{"compound": "ordered Zn0.8Hg0.2O", "space_group": "I4/m, #87", "method": "LDA", "elastic constant C33 [GPa]": 286.8, "elastic constant C44 [GPa]": 69.37, "Poisson's ratio (Hill average)": 0.344, "longitudinal speed of sound in a polycrystal [km/s]": 5.703, "transverse speed of sound in a polycrystal [km/s]": 2.784, "elastic Debye temperature [K]": 428.9}
{"compound": "Al3PdZr2", "space_group": "R-3m, #166", "method": "HSE06", "elastic constant C33 [GPa]": 263.1, "elastic constant C44 [GPa]": 76.31, "Poisson's ratio (Hill average)": 0.240, "longitudinal speed of sound in a polycrystal [km/s]": 6.458, "transverse speed of sound in a polycrystal [km/s]": 3.775, "elastic Debye temperature [K]": 482.0}
{"compound": "Ta3ZrGe2", "space_group": "I4mm, #107", "method": "PBEsol", "elastic constant C33 [GPa]": 356.4, "elastic constant C44 [GPa]": 56.41, "Drude plasma energy (mean over directions) [eV]": 3.682, "Drude plasma energy (in the basal plane) [eV]": 4.203, "Drude plasma energy (along c) [eV]": 2.312, "resistivity times mean free path, ρλ (mean over directions) [10⁻¹⁶ Ω m²]": 20.04}
{"compound": "Ta2W3Ru2", "space_group": "R-3m", "method": "PBEsol", "elastic constant C33 [GPa]": 486.4, "elastic constant C44 [GPa]": 94.00, "Poisson's ratio (Hill average)": 0.340, "longitudinal speed of sound in a polycrystal [km/s]": 5.017, "transverse speed of sound in a polycrystal [km/s]": 2.471, "elastic Debye temperature [K]": 330.6}
{"compound": "K2H6SiO6", "space_group": "R-3, #148", "method": "PBEsol", "elastic constant C33 [GPa]": 55.77, "elastic constant C44 [GPa]": 27.15, "Poisson's ratio (Hill average)": 0.331, "longitudinal speed of sound in a polycrystal [km/s]": 4.958, "transverse speed of sound in a polycrystal [km/s]": 2.491, "elastic Debye temperature [K]": 399.2}
{"compound": "HfZr4Cu", "space_group": "P4/mmm", "method": "PBEsol", "elastic constant C33 [GPa]": 139.6, "elastic constant C44 [GPa]": 55.19, "Drude plasma energy (mean over directions) [eV]": 3.833, "Drude plasma energy (in the basal plane) [eV]": 4.116, "resistivity times mean free path, ρλ (mean over directions) [10⁻¹⁶ Ω m²]": 11.37, "resistivity times mean free path, ρλ (in the basal plane) [10⁻¹⁶ Ω m²]": 9.834}
{"compound": "V2CSe2", "space_group": "R-3m, #166", "method": "rVV10", "elastic constant C33 [GPa]": 60.91, "elastic constant C44 [GPa]": 5.21, "Poisson's ratio (Hill average)": 0.304}
{"compound": "SnPbAg2Cl6", "space_group": "R3, #146", "method": "PBE0", "elastic constant C33 [GPa]": 16.51, "elastic constant C44 [GPa]": 3.47, "Poisson's ratio (Hill average)": 0.406, "longitudinal speed of sound in a polycrystal [km/s]": 2.121, "transverse speed of sound in a polycrystal [km/s]": 0.843, "elastic Debye temperature [K]": 92.44}
{"compound": "SnCaAg2Cl6", "space_group": "R3, #146", "method": "HSE06", "elastic constant C33 [GPa]": 34.91, "elastic constant C44 [GPa]": 7.66, "Poisson's ratio (Hill average)": 0.386, "longitudinal speed of sound in a polycrystal [km/s]": 3.237, "transverse speed of sound in a polycrystal [km/s]": 1.393, "elastic Debye temperature [K]": 155.7}
{"compound": "Rh9NbTa2", "space_group": "P-3m1, #164", "method": "PBEsol", "elastic constant C33 [GPa]": 563.5, "elastic constant C44 [GPa]": 154.0, "Poisson's ratio (Hill average)": 0.254, "longitudinal speed of sound in a polycrystal [km/s]": 6.212, "transverse speed of sound in a polycrystal [km/s]": 3.568, "elastic Debye temperature [K]": 487.1}
{"compound": "anti-Ruddlesden–Popper Ca4As2O", "method": "r2SCAN", "elastic constant C33 [GPa]": 119.2, "elastic constant C44 [GPa]": 41.52, "Poisson's ratio (Hill average)": 0.206, "longitudinal speed of sound in a polycrystal [km/s]": 6.022, "transverse speed of sound in a polycrystal [km/s]": 3.665, "elastic Debye temperature [K]": 425.4}
{"compound": "LuTiSbO6", "space_group": "P312", "method": "PBEsol", "elastic constant C33 [GPa]": 191.2, "elastic constant C44 [GPa]": 89.47, "Poisson's ratio (Hill average)": 0.294, "longitudinal speed of sound in a polycrystal [km/s]": 6.299, "transverse speed of sound in a polycrystal [km/s]": 3.403, "elastic Debye temperature [K]": 492.6}
{"compound": "Cu3Co2Ti3", "space_group": "P-62m, #189", "method": "HSE06", "elastic constant C33 [GPa]": 292.4, "elastic constant C44 [GPa]": 69.81, "Poisson's ratio (Hill average)": 0.282, "longitudinal speed of sound in a polycrystal [km/s]": 6.102, "transverse speed of sound in a polycrystal [km/s]": 3.361, "elastic Debye temperature [K]": 470.8}
{"compound": "IrMo2Si3", "space_group": "P4/mmm, #123", "method": "PBEsol", "elastic constant C33 [GPa]": 359.6, "elastic constant C44 [GPa]": 68.81, "Poisson's ratio (Hill average)": 0.381, "longitudinal speed of sound in a polycrystal [km/s]": 5.833, "transverse speed of sound in a polycrystal [km/s]": 2.558, "elastic Debye temperature [K]": 361.8}
{"compound": "NiRh3Ca2", "space_group": "R-3m, #166", "method": "PBEsol", "elastic constant C33 [GPa]": 216.6, "elastic constant C44 [GPa]": 53.19, "Poisson's ratio (Hill average)": 0.312, "longitudinal speed of sound in a polycrystal [km/s]": 5.289, "transverse speed of sound in a polycrystal [km/s]": 2.765, "elastic Debye temperature [K]": 361.2}
{"compound": "Ir2MoSi2", "space_group": "P-3m1, #164", "method": "HSE06", "elastic constant C33 [GPa]": 260.6, "elastic constant C44 [GPa]": 88.59, "Poisson's ratio (Hill average)": 0.349, "longitudinal speed of sound in a polycrystal [km/s]": 5.345, "transverse speed of sound in a polycrystal [km/s]": 2.572, "elastic Debye temperature [K]": 352.7}
{"compound": "ZnRh4Ge2", "space_group": "P4/mmm, #123", "method": "PBEsol", "elastic constant C33 [GPa]": 351.5, "elastic constant C44 [GPa]": 78.27, "Poisson's ratio (Hill average)": 0.318, "longitudinal speed of sound in a polycrystal [km/s]": 5.599, "transverse speed of sound in a polycrystal [km/s]": 2.895, "elastic Debye temperature [K]": 399.1}
{"compound": "Zr2N2O", "space_group": "I4/mmm, #139", "method": "PBEsol", "elastic constant C33 [GPa]": 272.9, "elastic constant C44 [GPa]": 17.67, "Poisson's ratio (Hill average)": 0.386, "longitudinal speed of sound in a polycrystal [km/s]": 6.967, "transverse speed of sound in a polycrystal [km/s]": 3.007, "elastic Debye temperature [K]": 389.4}
{"compound": "LaAl2Sb", "space_group": "P4/mmm", "method": "HSE06", "elastic constant C33 [GPa]": 98.07, "elastic constant C44 [GPa]": 48.39, "Poisson's ratio (Hill average)": 0.238, "longitudinal speed of sound in a polycrystal [km/s]": 4.596, "transverse speed of sound in a polycrystal [km/s]": 2.697, "elastic Debye temperature [K]": 309.0}
{"compound": "Co2Cr", "space_group": "P63/mmc, #194", "method": "r2SCAN", "elastic constant C33 [GPa]": 549.7, "elastic constant C44 [GPa]": 115.6, "Poisson's ratio (Hill average)": 0.289, "longitudinal speed of sound in a polycrystal [km/s]": 7.110, "transverse speed of sound in a polycrystal [km/s]": 3.872, "elastic Debye temperature [K]": 589.1}
{"compound": "SnAg2Cu", "space_group": "I4/mmm, #139", "method": "PBEsol", "elastic constant C33 [GPa]": 134.5, "elastic constant C44 [GPa]": 28.16, "Poisson's ratio (Hill average)": 0.417}
{"compound": "TaSiC2", "space_group": "P63mc, #186", "method": "r2SCAN", "elastic constant C33 [GPa]": 355.5, "elastic constant C44 [GPa]": 81.76, "Poisson's ratio (Hill average)": 0.271, "longitudinal speed of sound in a polycrystal [km/s]": 6.774, "transverse speed of sound in a polycrystal [km/s]": 3.799, "elastic Debye temperature [K]": 545.1}
{"compound": "In3ZnSc3Si2", "space_group": "P-62m, #189", "method": "PBEsol", "elastic constant C33 [GPa]": 131.0, "elastic constant C44 [GPa]": 42.59, "Poisson's ratio (Hill average)": 0.296, "longitudinal speed of sound in a polycrystal [km/s]": 4.907, "transverse speed of sound in a polycrystal [km/s]": 2.640, "elastic Debye temperature [K]": 327.9}
{"compound": "Zn4HgSSe4", "space_group": "R3m, #160", "method": "PBEsol", "elastic constant C33 [GPa]": 118.4, "elastic constant C44 [GPa]": 22.00, "Poisson's ratio (Hill average)": 0.324, "longitudinal speed of sound in a polycrystal [km/s]": 4.053, "transverse speed of sound in a polycrystal [km/s]": 2.068, "elastic Debye temperature [K]": 243.0}